Simulation summary

At the PBE level, half-Heusler TiPtGe [F-43m] (+0.5% biaxial strain in the (111) plane) shows a lowest optical phonon at the zone centre (negative if imaginary) of 188.9 cm⁻¹.

At the PET-OMat-S (machine-learned potential) level, LaSmSb2Te2 [P4mm, #99] shows a lowest optical phonon at the zone centre (negative if imaginary) of 17.35 cm⁻¹.

According to SevenNet-l3i5 (machine-learned potential), Nb2AlCN2 [I4mm] has a lowest optical phonon at the zone centre (negative if imaginary) of 71.89 cm⁻¹.

At the SevenNet-0 (machine-learned potential) level, InCu2ScO4 [P312, #149] shows a lowest optical phonon at the zone centre (negative if imaginary) of 33.71 cm⁻¹.

At the PET-OMat-S (machine-learned potential) level, MoScC2 [P6_3/mmc, #194] shows a lowest optical phonon at the zone centre (negative if imaginary) of 124.0 cm⁻¹.

According to AM05, ZnPbSSe [R3m] has a lowest optical phonon at the zone centre (negative if imaginary) of 45.16 cm⁻¹.

At the SevenNet-0+D3(BJ) (machine-learned potential) level, NaLiBi2O6 [R32] shows a lowest optical phonon at the zone centre (negative if imaginary) of -185.7 cm⁻¹.

According to PBEsol, cubic BaTiO3 [Pm-3m] (+0.5% uniaxial strain along [110]) has a lowest optical phonon at the zone centre (negative if imaginary) of -207.2 cm⁻¹.

According to EAM (force field), CuPdCoFe [Pmmm, #47] (remark: doubtful: it relaxed to a cell whose proportions differ from the given one's by over 8%) has a lowest optical phonon at the zone centre (negative if imaginary) of 139.6 cm⁻¹.

According to PET-OMat-S (machine-learned potential), VHfO4 [Cm, #8] has a lowest optical phonon at the zone centre (negative if imaginary) of 99.35 cm⁻¹.

At the MACE-MPA-0 (machine-learned potential) level, PZT 50/50 [I4/m, #87] shows a lowest optical phonon at the zone centre (negative if imaginary) of -93.74 cm⁻¹.

At the PBE level, CuCo [P4/nmm, #129] shows a lowest optical phonon at the zone centre (negative if imaginary) of 135.6 cm⁻¹.

At the MACE-MPA-0 (machine-learned potential) level, NbTi2PbO6 [P4/mmm, #123] shows a lowest optical phonon at the zone centre (negative if imaginary) of -232.3 cm⁻¹.

At the PET-MAD-S 1.6 (machine-learned potential) level, AgHfGe [I4/mmm, #139] shows a lowest optical phonon at the zone centre (negative if imaginary) of 67.29 cm⁻¹.

According to optB88-vdW, MoSSe [P3m1, #156] has a lowest optical phonon at the zone centre (negative if imaginary) of 139.9 cm⁻¹.

According to SevenNet-0+D3(BJ) (machine-learned potential), 1T-SnSe2 [P-3m1] (+3% biaxial strain in the (0001) plane) has a lowest optical phonon at the zone centre (negative if imaginary) of 118.6 cm⁻¹.